DFT results

Crystal	Symmetry	System	Method	Remark	Result
cobalt (Co)	#194	compressed along the [10-10] axis, cell otherwise free to relax	PBEsol	-	lateral strain normal to both the load axis and [-12-10] at 0.8% axial compression 0.1 %; lateral strain normal to both the load axis and [-12-10] at 2% axial compression 0.3 %; lateral strain normal to both the load axis and [-12-10] at 4% axial compression 0.5 %; lateral strain normal to both the load axis and [-12-10] at 6% axial compression 0.6 %; lateral strain normal to both the load axis and [-12-10] at 8% axial compression 0.4 %; lateral strain normal to both the load axis and [-12-10] at 8.4% axial compression 0.2 %
gallium(III) arsenide (GaAs)	#216	ordered substitutional alloy with Al occupying 1/4 of the Ga sites, charge-neutral Ga3AlAs4 cell with P-43m symmetry, under [111] uniaxial tensile stress, remaining stresses zero	r2SCAN	-	lateral strain normal to both the tensile axis and [1-10] at 15% elongation -1.4 %; lateral strain normal to both the tensile axis and [1-10] at 16.2% elongation -1.5 %; lateral strain normal to both the tensile axis and [1-10] at 16.9% elongation -1.4 %; lateral strain normal to both the tensile axis and [1-10] at 17.5% elongation -1.4 %
NiAl	Pm-3m	under a constant hydrostatic tension of 2 GPa, in tension along [111], other stresses relaxed, stress and strain counted from the hydrostatic state	r2SCAN	-	ε_trans along [1-10] at ε_axial = +1% -0.2 %; ε_trans along [1-10] at ε_axial = +2.5% -0.5 %; ε_trans along [1-10] at ε_axial = +5% -1.0 %; ε_trans along [1-10] at ε_axial = +7.5% -1.4 %; ε_trans along [1-10] at ε_axial = +10% -1.9 %
strontium titanium oxide (SrTiO3)	#221	cubic perovskite structure, in tension along [110], other stresses relaxed	r2SCAN	in r2SCAN the structure is unstable, or nearly so, even before it's strained; run without spin, though a magnetic state lies lower at the highest stress	lateral strain normal to both the tensile axis and [001] at 15% elongation -1.9 %; lateral strain normal to both the tensile axis and [001] at 17.5% elongation -2.0 %; lateral strain normal to both the tensile axis and [001] at 20% elongation -2.0 %; lateral strain normal to both the tensile axis and [001] at 22.5% elongation -1.9 %; lateral strain normal to both the tensile axis and [001] at 25% elongation -1.8 %; lateral strain normal to both the tensile axis and [001] at 27.5% elongation -1.7 %
nickel monosilicide (NiSi)	#62	structure type MnP, lattice parameters b < a < c, [110] tensile test under uniaxial stress conditions	r2SCAN	-	lateral strain normal to both the tensile axis and [001] at 1% elongation -0.2 %; lateral strain normal to both the tensile axis and [001] at 2.5% elongation -0.6 %; lateral strain normal to both the tensile axis and [001] at 5% elongation -1.4 %; lateral strain normal to both the tensile axis and [001] at 7.5% elongation -2.0 %; lateral strain normal to both the tensile axis and [001] at 10% elongation -2.4 %; lateral strain normal to both the tensile axis and [001] at 12.5% elongation -2.9 %
ruthenium metal (Ru)	#225	[111] tensile deformation with full transverse and shear relaxation	r2SCAN	-	ε_trans along [1-10] at ε_axial = +1% -0.2 %; ε_trans along [1-10] at ε_axial = +2.5% -0.4 %
carbon (C)	#227	compressed along the [111] axis, cell otherwise free to relax	r2SCAN	-	lateral strain normal to both the load axis and [1-10] at 0.8% axial compression 0.0 %; lateral strain normal to both the load axis and [1-10] at 2% axial compression 0.1 %; lateral strain normal to both the load axis and [1-10] at 4% axial compression 0.2 %; lateral strain normal to both the load axis and [1-10] at 6% axial compression 0.4 %; lateral strain normal to both the load axis and [1-10] at 8% axial compression 0.5 %; lateral strain normal to both the load axis and [1-10] at 10% axial compression 0.7 %
iridium (Ir)	#225	stretched along [111] with all other stress components relaxed to a constant 2 GPa hydrostatic tension, stress and strain in excess of their hydrostatic values	r2SCAN	-	ε_trans along [1-10] at ε_axial = +1% -0.2 %; ε_trans along [1-10] at ε_axial = +2.5% -0.5 %; ε_trans along [1-10] at ε_axial = +5% -0.9 %
titanium mononitride (TiN)	#225	uniaxial tension along [111] superimposed on a constant hydrostatic pressure of 8 GPa, other stress components relaxed, stress and strain relative to the hydrostatic state	r2SCAN	-	lateral strain normal to both the tensile axis and [1-10] at 1% elongation -0.3 %; lateral strain normal to both the tensile axis and [1-10] at 2.5% elongation -0.6 %; lateral strain normal to both the tensile axis and [1-10] at 5% elongation -1.2 %; lateral strain normal to both the tensile axis and [1-10] at 7.5% elongation -1.7 %; lateral strain normal to both the tensile axis and [1-10] at 10% elongation -2.2 %; lateral strain normal to both the tensile axis and [1-10] at 12.5% elongation -2.6 %
aluminum nitride (AlN)	#186	ordered substitutional alloy with P occupying 1/8 of the N sites, wurtzite, charge-neutral Al8N7P supercell, space group P3m1, uniaxial tension along [0001], other stress components relaxed	r2SCAN	-	lateral strain normal to both the tensile axis and [2-1-10] at 1% elongation -0.2 %; lateral strain normal to both the tensile axis and [2-1-10] at 2.5% elongation -0.5 %; lateral strain normal to both the tensile axis and [2-1-10] at 5% elongation -0.8 %; lateral strain normal to both the tensile axis and [2-1-10] at 7.5% elongation -1.1 %; lateral strain normal to both the tensile axis and [2-1-10] at 10% elongation -1.4 %; lateral strain normal to both the tensile axis and [2-1-10] at 11.2% elongation -1.5 %
aluminum (Al)	#225	uniaxial tension along [111] superimposed on a constant hydrostatic pressure of 4 GPa, other stress components relaxed, stress and strain relative to the hydrostatic state	r2SCAN	-	lateral strain normal to both the tensile axis and [1-10] at 1% elongation -0.3 %; lateral strain normal to both the tensile axis and [1-10] at 2.5% elongation -0.6 %; lateral strain normal to both the tensile axis and [1-10] at 5% elongation -1.2 %; lateral strain normal to both the tensile axis and [1-10] at 7.5% elongation -1.6 %; lateral strain normal to both the tensile axis and [1-10] at 10% elongation -2.0 %; lateral strain normal to both the tensile axis and [1-10] at 12.5% elongation -2.3 %
molybdenum (Mo)	#229	[100] tensile deformation with full transverse and shear relaxation	r2SCAN	-	lateral strain normal to both the tensile axis and [010] at 1% elongation -0.2 %; lateral strain normal to both the tensile axis and [010] at 2.5% elongation -0.6 %; lateral strain normal to both the tensile axis and [010] at 5% elongation -1.2 %; lateral strain normal to both the tensile axis and [010] at 7.5% elongation -1.8 %; lateral strain normal to both the tensile axis and [010] at 10% elongation -2.4 %; lateral strain normal to both the tensile axis and [010] at 12.5% elongation -3.2 %